DFT results

When Mn$_{3}$Nb$_{2}$V in No. 166 is calculated with r2SCAN, the slope of wavenumber versus pressure for the highest mode at the Brillouin zone centre is 3.29 cm⁻¹ per GPa, the mode Grüneisen parameter γ$_{i}$ for the highest zone-centre optical mode is 1.28, the pressure coefficient of the highest-frequency Raman mode is 2.35 cm⁻¹ per GPa, the min. mode Gruneisen parameter at Γ (wavenumbers over 50 cm⁻¹) is 0.99, the hydrostatic bulk modulus is 148 GPa and the highest Γ-point phonon frequency without LO–TO splitting is 380 cm^-1.